DFT results

r²SCAN run on LiSc2O3 (space group Cmmm), (010) surface finished: surface energy = 1.06 J/m²
r2SCAN+rVV10 run on Ag2CdSiTe4 (space group I-42m), (101) surface finished: surface energy = 0.42 J/m²
r²SCAN run on calcium indate (CaIn2O4) (space group Fd-3m), (100) surface finished: surface energy = 1.06 J/m²
r²SCAN run on barium peroxide (BaO2) (space group Pa-3), (210) surface (remark: perhaps lowered by a distortion) finished: surface energy = 0.35 J/m²
r²SCAN run on ScTcSn4 (space group I4/mcm), (001) surface finished: surface energy = 1.02 J/m²
r²SCAN run on Ta3W4 (space group I4/mmm), (110) surface finished: surface energy = 3.18 J/m²
r2SCAN+rVV10 run on Au8Bi3Sr (space group R3m), (0001) surface finished: surface energy = 0.91 J/m²
r²SCAN run on Na4SnGe2S6 (space group C2), (10-1) surface finished: surface energy = 0.36 J/m²
r²SCAN run on BNiRh (space group Pnma), (010) surface, NSP calculation finished: surface energy = 2.47 J/m²
r²SCAN run on AgCd2AlS4 (space group I-42m), (101) surface finished: surface energy = 0.50 J/m²
r²SCAN run on Pd2Sb (space group Cmc21), (111) surface finished: surface energy = 0.91 J/m²
r2SCAN+rVV10 run on K2O8RbTbV2 (space group P-3m1), (01-12) surface finished: surface energy = 0.66 J/m²